Simulation summary

Task: estimate the r²SCAN+rVV10 result for SrLaAgS3 (Cmcm).
Answer: hydrostatic pressure coefficient of the energy gap -17.4 meV/GPa, theoretical band-gap deformation potential dE_g/d ln V 0.90 eV, theoretical dE_g^dir/d ln V 0.12 eV and bulk modulus 51.4 GPa

Task: estimate the r²SCAN+rVV10 result for Rb6AuI5 (C2/m).
Answer: theoretical Eg^dir 4.19 eV and theoretical band gap with SOC 4.01 eV